Computed values

## TaPd in P4/nmm, +1.5% biaxial strain in the (001) plane
EAM (force field) results
energy relative to the unstrained cell: 2.267 meV/atom
mean in-plane stress, positive in tension: 1.448 GPa

## La4Ti3O12 in R-3, +2.25% biaxial strain in the (0001) plane, other dimensions held
PET-OMAD-S (machine-learned potential) results
energy relative to the unstrained cell: 12.82 meV/atom
mean in-plane stress, positive in tension: 6.764 GPa

## thortveitite-type Sc2Si2O7, -3% biaxial strain in the (100) plane
DFT-PBEsol results
energy relative to the unstrained cell: 15.64 meV/atom
mean in-plane stress, positive in tension: -7.338 GPa

## γ-Mg2GeO4, -3% uniaxial strain along [001]
DFT (r2SCAN) results
energy relative to the unstrained cell: 6.485 meV/atom
uniaxial stress, positive in tension: -6.802 GPa

## hexagonal La2O3, -1.5% uniaxial strain along [11-20]
DFT (r2SCAN) results
energy relative to the unstrained cell: 1.046 meV/atom
uniaxial stress, positive in tension: -1.358 GPa

## Cu2GeS2Te in Imm2, -1% uniaxial strain along [010]
DFT (r2SCAN) results
energy relative to the unstrained cell: 0.677 meV/atom
uniaxial stress, positive in tension: -1.051 GPa

## Cd4HgTe5 in R3m, +3% shear strain between [11-20] and [0001]
DFT-PBEsol results
energy relative to the unstrained cell: 1.174 meV/atom
shear stress: 0.366 GPa

## Ti3C2N in P-3m1, +2.4% uniaxial strain along [1-100], other dimensions held
SevenNet-l3i5 (machine-learned potential) results
energy relative to the unstrained cell: 8.103 meV/atom
uniaxial stress, positive in tension: 10.56 GPa

## HfZrGe2O8 in I-4m2, -3% biaxial strain in the (100) plane
DFT-PBEsol results
energy relative to the unstrained cell: 34.22 meV/atom
mean in-plane stress, positive in tension: -16.48 GPa

## Ba2BiSbO6 in R-3, +1% biaxial strain in the (0001) plane
DFT (r2SCAN) results
energy relative to the unstrained cell: 2.205 meV/atom
mean in-plane stress, positive in tension: 2.227 GPa

## In2GaTeSe2 in P3m1, -1.6% uniaxial strain along [11-20]
r²SCAN+D3(BJ) results
energy relative to the unstrained cell: 1.557 meV/atom
uniaxial stress, positive in tension: -1.056 GPa

## BiNbO4 in Cmc21, +2% biaxial strain in the (001) plane
PET-OMAD-S (machine-learned potential) results
energy relative to the unstrained cell: 7.655 meV/atom
mean in-plane stress, positive in tension: 4.434 GPa

## BaAl2SiSe6 in P1, +2.4% biaxial strain in the (010) plane, other dimensions held
DFT-PBEsol results
energy relative to the unstrained cell: 5.926 meV/atom
mean in-plane stress, positive in tension: 1.413 GPa

## CuAl in Pm-3m, +1.6% biaxial strain in the (001) plane
PET-OMat-S (machine-learned potential) results
energy relative to the unstrained cell: -0.262 meV/atom
mean in-plane stress, positive in tension: -0.140 GPa

## SrCaAu2Ga2 in P-3m1, -1.5% uniaxial strain along [1-100]
SevenNet-0 (machine-learned potential) results
energy relative to the unstrained cell: 0.912 meV/atom
uniaxial stress, positive in tension: -0.812 GPa

## rhombohedral Sb2Te3 in R-3m, +1.2% shear strain between [1-100] and [11-20]
MACE-MPA-0+D3(BJ) (machine-learned potential) results
energy relative to the unstrained cell: 0.317 meV/atom
shear stress: 0.269 GPa

## Al2NP in R3m, -2.4% biaxial strain in the (0001) plane
vdW-DF-C09 results
energy relative to the unstrained cell: 10.61 meV/atom
mean in-plane stress, positive in tension: -4.994 GPa

## alpha-Ca, +3% uniaxial strain along [111], other dimensions held
MACE-MPA-0 (machine-learned potential) results
energy relative to the unstrained cell: 4.371 meV/atom
uniaxial stress, positive in tension: 1.071 GPa

## BaCa4Cd in P4/mmm, -3% biaxial strain in the (001) plane
hybrid DFT (HSE06) results
remark: doubtful
energy relative to the unstrained cell: 2.456 meV/atom

## In2Al3PAs4 in I-4m2, +2.4% shear strain between [001] and [100]
DFT (r2SCAN) results
energy relative to the unstrained cell: 2.154 meV/atom
shear stress: 1.178 GPa

## Ta in Im-3m, -1.2% uniaxial strain along [111]
PET-OMat-S (machine-learned potential) results
energy relative to the unstrained cell: 0.849 meV/atom
uniaxial stress, positive in tension: -1.229 GPa

## MgHfN2 in I41/amd, +1.2% uniaxial strain along [100]
PET-OMat-S (machine-learned potential) results
energy relative to the unstrained cell: 1.697 meV/atom
uniaxial stress, positive in tension: 3.998 GPa

## KNa2P in Pmmn, +1.5% biaxial strain in the (001) plane
DFT-PBEsol results
energy relative to the unstrained cell: 1.214 meV/atom
mean in-plane stress, positive in tension: 0.469 GPa

## 2H-BaNiO3, +1.5% biaxial strain in the (10-10) plane, other dimensions held
DFT (r2SCAN) results
energy relative to the unstrained cell: 4.596 meV/atom
mean in-plane stress, positive in tension: 3.600 GPa

## Si in Ia-3, +2.4% uniaxial strain along [111], other dimensions held
DFT-PBEsol results
energy relative to the unstrained cell: 5.626 meV/atom
uniaxial stress, positive in tension: 4.106 GPa

## AlB2N3 in Cm, -3% uniaxial strain along [100]
vdW-DF-cx results
energy relative to the unstrained cell: 6.041 meV/atom
uniaxial stress, positive in tension: -7.529 GPa

## Mg2HgZnTe4 in Pmm2, +1.6% biaxial strain in the (100) plane, other dimensions held
r²SCAN+D3(BJ) results
energy relative to the unstrained cell: 4.936 meV/atom
mean in-plane stress, positive in tension: 1.482 GPa

## NiAuSn in I4/mmm, -0.75% uniaxial strain along [100]
SevenNet-0 (machine-learned potential) results
energy relative to the unstrained cell: 0.253 meV/atom
uniaxial stress, positive in tension: -0.611 GPa

## MgSc2GeO6 in P-3m1, +1.6% biaxial strain in the (0001) plane, other dimensions held
GAM results
energy relative to the unstrained cell: 4.943 meV/atom
mean in-plane stress, positive in tension: 4.164 GPa

## InGa5P5Sb in P3m1, -1.2% biaxial strain in the (0001) plane
r²SCAN+SOC results
energy relative to the unstrained cell: 3.559 meV/atom
mean in-plane stress, positive in tension: -2.155 GPa

## half-Heusler TiPtGe in F-43m, -3% biaxial strain in the (110) plane
MACE-MPA-0 (machine-learned potential) results
energy relative to the unstrained cell: 26.58 meV/atom
mean in-plane stress, positive in tension: -8.236 GPa

## AgHg2InSe4 in I-42m, -2% biaxial strain in the (001) plane
DFT-PBEsol results
energy relative to the unstrained cell: 2.756 meV/atom
mean in-plane stress, positive in tension: -0.799 GPa